DFT results

compound	symmetry	theory	result
Hf6ZnAs2	P-62m	r2SCAN	ħω_p (intraband, unscreened) 2.94 eV; smallest principal value of unscreened ħω_p 1.95 eV; lowest plasmon excitation energy 18.53 eV; percentage of solar radiation absorbed by an opaque slab 47 %; visible transmittance T_vis at a film thickness of 10 nm 21 %; bandwidth of hyperbolic dispersion 0.00 eV
Ca6TaO8	Fm-3m	r2SCAN	ħω_p (intraband, unscreened) 2.09 eV; lowest plasmon excitation energy 1.15 eV; width of the transparency window above the plasmon 0.32 eV; percentage of solar radiation absorbed by an opaque slab 83 %; visible transmittance T_vis at a film thickness of 10 nm 98 %; average interband contribution to Im(ε) in the 800–2500 nm range 0.63